Calculated properties

Crystal & Space group & Method & Remark & Result \\
\hline
MnNb$_7$S$_4$ & #99 & r2SCAN+rVV10 & - & cell volume per atom 16.8 Å^3/atom \\
Tm5ZrMnCo9Si2 & P63mc & DFT (r2SCAN) & 4f moments left out & largest atom-resolved magnetic moment 3.30 μB; saturation magnetic polarisation J$_s$ 0.30 T; absolute spin polarisation at the Fermi level 19 %; magnetic energy difference ΔE = E$_{other}$ − E$_{FM}$ (lowest-energy other order) -13 meV per magnetic atom \\
Cd$_2$Au$_2$S$_3$ & #22 & DFT (r2SCAN) & - & ρ$_{calc}$ 6.93 g/cm^3; E$_{hull}$ (compound itself excluded from the hull) 82 meV per atom; E$_{coh}$ per atom 2.98 eV atom⁻¹ \\
Cu$_2$RuWO$_6$ & #1 & DFT (r2SCAN) & - & formation energy per atom -1.38 eV atom⁻¹ \\